crystal; symmetry; theory; result
monoclinic Rb2K3LiI6; C2/m; r2SCAN+rVV10; "mean Bader charge (Rb) 0.81 e; mean Bader charge (K) 0.83 e; mean Bader charge (Li) 0.93 e; mean Bader charge (I) -0.84 e"
hexagonal Mg2Cu3Al; P6_3/mmc; r2SCAN; "mean Bader charge (Mg) 1.57 e; mean Bader charge (Cu) -1.29 e; mean Bader charge (Al) 0.74 e"